First-principles data

With HSE, we obtain for ordered In0.5Ga0.5Te (space group I4/mcm, #140) (-1.5% uniaxial strain along [100]) a volume of 30.4 Å³ per atom.
Calculations on Pd3Ga2 (space group I4/mmm) with r²SCAN yield a computed band gap of 0.00 eV.
With BLYP, we obtain for InGaAlN3 (space group P3m1, #156) (-3% biaxial strain in the (11-20) plane, other dimensions held) a computed smallest direct gap of 1.106 eV.
Calculations on RbPBr6 (space group C2/m, #12) (+3% biaxial strain in the (001) plane) with TPSSh yield a computed band gap of 1.40 eV.
With r2SCAN50, we obtain for cadmium hafnate (space group R-3, #148) (+0.8% biaxial strain in the (10-10) plane) a computed smallest direct gap of 8.019 eV.
With GGA-PBEsol, we obtain for double perovskite strontium aluminum tantalate (space group Fm-3m, #225) (-1.2% uniaxial strain along [001]) (remark: without LO-TO splitting) a top optical phonon of 868 cm⁻¹.
Calculations on LiLaS2 (space group R3m, #160) with r²SCAN yield an energy of formation of -2.02 eV per atom.
With GGA-PBEsol, we obtain for Sn2CN4 (space group Aea2, #41) (+2.4% uniaxial strain along [001]) a lowest optical phonon at the zone centre (negative if imaginary) of 33.67 cm⁻¹, a mean electronic relative permittivity of 4.500 and a long-wavelength refractive index (mean over directions) of 2.121.
Calculations on MgSc2Rh (space group P4mm, #99) (at 6 GPa) with HISS yield a net moment of 0.26 μB per atom.
Calculations on RuAuBi2O6 (space group R3, #146) with r²SCAN (remark: doubtful) yield a lowest optical phonon at the zone centre (negative if imaginary) of 32.37 cm⁻¹.
Calculations on MgCd2ZnO4 (space group R3m) (+1.8% shear strain between [0001] and [11-20]) with GGA-PBEsol yield a lowest optical phonon at the zone centre (negative if imaginary) of 28.83 cm⁻¹.
With GGA-PBEsol, we obtain for LiAlI4 (space group I-4) (-1% biaxial strain in the (100) plane) a lowest optical phonon at the zone centre (negative if imaginary) of 28.15 cm⁻¹.